Simulation summary

* Ca$_{4}$YO(BO$_{3}$)$_{3}$ in Cm: r2SCAN optical permittivity ε$_{opt}$ 3.02, vibrational part of the static dielectric constant 7.14, refr. index 1.74, optical anisotropy Δn 0.037, reflectivity below the band gap 0.073, high-frequency polarizability α$_{∞}$ 21.4 Å³ per formula unit; vs measured: size of the birefringence 0.041 (single crystal, at 1064 nm); Ca4YO(BO3)3 (Cm): refractive index 1.7152 (single crystal, at 1061 nm, middle principal value, Nd-doped)